Simulation summary

reaction Mo(N(CH3)2)4* → Mo(CH3NCH2)(N(CH3)2)3* + H* on Mo(321) precovered with 3.0 N(CH3)2 per nm², A = 1.67 nm²; r²SCAN+rVV10//rev-vdW-DF2 (remark: the same calculation in rev-vdW-DF2 missed its lab check on clean surfaces' barriers); activation barrier relative to the adsorbed reactant: 0.51 eV; E_TS − E(gas-phase reactant): -1.99 eV; coverage-induced shift of the transition-state energy from its clean-surface value, both relative to the gas phase: 2.28 eV
elementary step H2O2* → OOH* + H* on PF3-covered Ir(111) with 2.9 preadsorbed PF3 per nm², A = 1.03 nm²; RPBE//rev-vdW-DF2 (remark: a reactant or product has no intact minimum; further bonds break past the saddle); activation barrier relative to the adsorbed reactant: 0.76 eV; coverage-induced shift of the transition-state energy from its clean-surface value, both relative to the gas phase: 0.17 eV
reaction chd* → cyclo[CH2CHCHCHCHCH]* + H* on Ru(0001) precovered with 1.9 (MeCp) per nm², 1.59 nm² cell, chd: 1,3-cyclohexadiene; optB88-vdW//rev-vdW-DF2 (remark: the same calculation in rev-vdW-DF2 missed its lab check on clean surfaces' barriers); activation barrier relative to the adsorbed reactant: 0.28 eV
the reaction Rh(Me-amd)(CO)2* → Rh(CO)2* + Me-amd* on Rh(111), Me-amd: N,N'-dimethylacetamidinate; r²SCAN+rVV10//rev-vdW-DF2 (remark: the same calculation in rev-vdW-DF2 missed its lab check; a ligand is bound by another atom than usual; the slab's lower magnetic state isn't used); activation barrier relative to the adsorbed reactant: 0.30 eV